PBEsol gives NbSrF6 [Fm-3m] (uniaxial strain ε = -3.6% along [110]) a V/N of 21 Å³/atom.

PBEsol gives AuPd4Tb [F-43m] a V/N of 17 Å³/atom.